{"compound": "one Ag atom on free-standing graphene with a single C vacancy, at 4% biaxial tension", "method": "HSE06+rVV10 on r²SCAN+rVV10 geometries", "remark": "the same calculation in r2SCAN+rVV10 missed its lab check", "E_sheet + E_free atom − E_sheet+atom at the most stable site [eV]": 2.70, "energy of the transition state for crossing the sheet, with the free atom as zero [eV]": -0.99, "energy at the most stable site relative to an adatom on the pristine sheet [eV]": -2.52, "energy of the penetration transition state referenced to the adatom on the pristine sheet [eV]": -0.81}
{"compound": "single Ni atom on freestanding pristine monolayer InSe", "method": "rev-vdW-DF2 on r²SCAN+rVV10 geometries", "remark": "the same calculation in r2SCAN+rVV10 missed its lab check", "E_sheet + E_free atom − E_sheet+atom at the most stable site [eV]": 3.93, "energy of the transition state for crossing the sheet, with the free atom as zero [eV]": -2.63}
{"compound": "one Sb atom on substrate-free monolayer 1H-MoSe₂ with an isolated O_Se point defect in the top Se sublayer", "method": "rev-vdW-DF2 on r²SCAN+rVV10 geometries", "remark": "the same calculation in r2SCAN+rVV10 missed its lab check", "E_sheet + E_free atom − E_sheet+atom at the most stable site [eV]": 0.50, "energy of the transition state for crossing the sheet, with the free atom as zero [eV]": 3.77, "energy at the most stable site relative to an adatom on the pristine sheet [eV]": -0.15, "energy of the penetration transition state referenced to the adatom on the pristine sheet [eV]": 4.12}
{"compound": "Cu", "space_group": "Fm-3m", "system": "C-P pair (interstitial C and P on Cu's site), 108-site supercell, 1.75 Å apart, sharing no host neighbours, C beside 4 Cu", "method": "RPBE on rescaled r²SCAN geometries", "remark": "not checked against measurements", "E_bind (> 0 attractive, < 0 repulsive) [eV]": 0.334}
{"compound": "one In atom on suspended graphene with a hexa-vacancy comprising one hexagonal ring", "method": "r²SCAN+rVV10", "remark": "this method missed its lab check", "E_sheet + E_free atom − E_sheet+atom at the most stable site [eV]": 5.09, "lowest-energy-site energy with respect to bulk indium [eV]": -2.45, "energy at the most stable site relative to an adatom on the pristine sheet [eV]": -4.15}
{"compound": "single Cu atom on freestanding graphene with a V3 defect", "method": "HSE06+rVV10 on r²SCAN+rVV10 geometries", "remark": "the same calculation in r2SCAN+rVV10 missed its lab check", "E_sheet + E_free atom − E_sheet+atom at the most stable site [eV]": 5.08, "energy at the most stable site relative to an adatom on the pristine sheet [eV]": -4.83}
{"compound": "lone Mo atom on a one-layer-thick, defect-free h-BN membrane without a substrate", "method": "rev-vdW-DF2 on r²SCAN+rVV10 geometries", "remark": "the same calculation in r2SCAN+rVV10 missed its lab check", "E_sheet + E_free atom − E_sheet+atom at the most stable site [eV]": 0.26, "energy of the transition state for crossing the sheet, with the free atom as zero [eV]": 4.38}
{"compound": "aluminum (Al)", "space_group": "Fm3̄m", "system": "complex formed by two interstitial hydrogen atoms, cell with 108 lattice sites, solute–solute distance 2.79 Å, 1 bridging host atom, both H atoms 4-fold coordinated to Al", "method": "r²SCAN", "remark": "not checked against measurements", "E_bind (> 0 attractive, < 0 repulsive) [eV]": -0.027}
{"compound": "one Au atom on free-standing monolayer 1H-WS2 with a vacancy of one W and three of its S neighbours (cut from the upper face)", "method": "rev-vdW-DF2 on r²SCAN+rVV10 geometries", "remark": "the same calculation in r2SCAN+rVV10 missed its lab check", "E_sheet + E_free atom − E_sheet+atom at the most stable site [eV]": 3.08, "energy of the transition state for crossing the sheet, with the free atom as zero [eV]": -2.52, "energy at the most stable site relative to an adatom on the pristine sheet [eV]": -2.26, "energy of the penetration transition state referenced to the adatom on the pristine sheet [eV]": -1.70}
{"compound": "single Sn atom on freestanding monolayer h-BN with a tetravacancy (one B and its three nearest neighbours missing)", "method": "rev-vdW-DF2 on r²SCAN+rVV10 geometries", "remark": "the same calculation in r2SCAN+rVV10 missed its lab check", "E_sheet + E_free atom − E_sheet+atom at the most stable site [eV]": 1.30, "energy of the transition state for crossing the sheet, with the free atom as zero [eV]": 0.44, "energy at the most stable site relative to an adatom on the pristine sheet [eV]": -0.78, "energy of the penetration transition state referenced to the adatom on the pristine sheet [eV]": 0.96}
{"compound": "single Mg atom on free-standing ML 1H-WSe₂ with one empty Se column", "method": "HSE06+rVV10 on r²SCAN+rVV10 geometries", "remark": "the same calculation in r2SCAN+rVV10 missed its lab check", "E_sheet + E_free atom − E_sheet+atom at the most stable site [eV]": 1.16, "energy of the transition state for crossing the sheet, with the free atom as zero [eV]": 1.29, "energy at the most stable site relative to an adatom on the pristine sheet [eV]": -0.86, "energy of the penetration transition state referenced to the adatom on the pristine sheet [eV]": 1.59}
{"compound": "single Zr atom on free-standing ML 1H-WS₂ with one empty S column", "method": "HSE06+rVV10 on r²SCAN+rVV10 geometries", "remark": "the same calculation in r2SCAN+rVV10 missed its lab check", "E_sheet + E_free atom − E_sheet+atom at the most stable site [eV]": 6.24, "energy of the transition state for crossing the sheet, with the free atom as zero [eV]": -1.50, "energy at the most stable site relative to an adatom on the pristine sheet [eV]": -3.90, "energy of the penetration transition state referenced to the adatom on the pristine sheet [eV]": 0.84}